With r2SCAN+rVV10, we obtain for Rb2CdPH (P21/m) a computed lowest direct bandgap of 2.03 eV.
Calculations on spinel MgY2S4 (Fd-3m, no. 227) with GW (G0W0@r2SCAN) yield a computed lowest direct bandgap of 3.62 eV, a Z(VBM) of 0.77, a Z(CBM) of 0.81, a computed E_g (with SOC) of 3.59 eV and a computed minimum direct band gap with spin-orbit coupling of 3.59 eV. As measured, MgY2S4 (monoclinic) has a band gap of 2.38 eV.